Computed values

At the rev-vdW-DF2//r2SCAN+rVV10 level, Si(100)-(2×1) with one Cl on each dimer atom and adsorbed AsH3 (0.85 intact molecules per nm²) (remark: not checked against measurements) shows an adsorption energy (negative if bound) of -0.13 eV.
At the r2SCAN+rVV10//rev-vdW-DF2 level, Mo(PF3)6/Mo(110) (remark: the same calculation in rev-vdW-DF2 missed its lab check) shows an adsorption energy (negative if bound) of -0.66 eV and a formation energy (against Mo(s), HF(g), PH3(g) and H2(g)) of -13.41 eV.
According to ωB97M-V//r2SCAN+rVV10, Ti(NEtMe)4 adsorbed on α-cristobalite SiO2(101) with 4.9 single silanols per nm² (coverage 0.61 per nm², intact) (remark: the same calculation in r2SCAN+rVV10 missed its lab check; at best metastable, as a reacted form is lower in r2SCAN+rVV10) has an adsorption energy (negative if bound) of -1.19 eV.
At the HSE06-D3//r2SCAN+rVV10 level, TiCl4 adsorbed on hydroxylated monoclinic HfO2(-111), with 2.3 terminal OH, 2.3 bridging OH and 2.3 H2O per nm² (coverage 0.76 per nm², intact) (remark: not checked against measurements; partly dissociated, with a bond stretched by over 18%; a bond of the surface opens) shows an adsorption energy (negative if bound) of -2.61 eV.
At the RPBE-D3//r2SCAN+rVV10 level, YCp3 adsorbed on hydroxylated α-Al2O3(0001), with 15.3 bridging OH per nm² (0.73 intact molecules per nm²) (remark: not checked against measurements) shows an adsorption energy (negative if bound) of -0.99 eV.
At the rev-vdW-DF2 level, EtOH adsorbed on Ru(0001), with a full layer of H in fcc hollows (0.99 intact molecules per nm²) (remark: not checked against measurements) shows an adsorption energy (negative if bound) of -0.32 eV.